First-principles data

According to SevenNet-l3i5 (machine-learned potential), a neutral zinc vacancy (V_Zn) in orthorhombic ZnTi4N2 in Cmcm, orthorhombic (42-atom host supercell, chemical potentials taken from the elemental phases) has a ΔE_f of 0.9 eV.